1. orthorhombic tantalum(V) nitride, Se_{N}, on the 8f site with 3 Ta neighbours at a mean 2.01 Å: DD-RSH-CAM + a hydrogenic model with r²SCAN's band mass (remark: this method missed its lab check) donor level (0/1+) above Ev 2.31 eV, donor ionization energy (0/1+) 0.00 eV
2. CoAl [Pm-3m], in compression along [110], other stresses relaxed: r2SCAN (remark: run without spin, though a magnetic state lies lower at the highest stress) shortest Co–Co bond length at peak stress among bonds present in the unstrained crystal 2.66 Å, longest Co–Co bond length at peak stress (bonds as defined in the unstrained crystal) 3.10 Å, shortest Al–Al bond length at peak stress among bonds present in the unstrained crystal 2.66 Å, longest Al–Al bond length at peak stress (bonds as defined in the unstrained crystal) 3.10 Å, shortest Co–Al bond length at peak stress among bonds present in the unstrained crystal 2.34 Å, maximum Co–Al bond length at peak stress (bonds as defined in the unstrained crystal) 2.53 Å
3. Rh interstitial in a-Ta2O5, charge 0, mean over cells: DD-PBE0 on r²SCAN geometries (remark: not checked against measurements; a learned potential made the glass) energy barrier to migrate 10 Å from the most stable site 1.18 eV
4. alpha-aluminium oxide, Sn_{Al}, net spin 1 μB at charge 0 and 0 μB at charge -1: HSE06 (remark: one charge is never the lowest (negative U); such barriers missed their lab check, and real ones can be far lower) classical electron-capture energy barrier from the crossing of the configuration-coordinate curves, initial charge 0 0.13 eV, Marcus barrier for electron capture in charge state 0 0.12 eV